Calculated properties

Crystal & Case & Functional & Remark & Calculated majority-channel Zn p gap-level centroid, E − E_VBM [eV] & Calculated E_min − E_VBM of the majority-spin Zn p in-gap band [eV] & Calculated highest energy of the majority-spin Zn p-like gap state above the top of the valence band [eV] & Occupation of the in-gap majority-spin Zn p state [%] & Share on Zn of the majority-spin Zn p level in the gap [%] \\
\hline
zinc-blende SiC (3C, F-43m) with 6.25% Zn substitution on the C sublattice (3.0×10²¹ dopants/cm³) & periodic array of neutral dopants, at the undoped r2SCAN lattice, no spin-orbit coupling & HSE06 on r2SCAN geometries & not checked against measurements; the valence band edge is ill-defined & 1.08 & 0.87 & 1.20 & 100 & 28 \\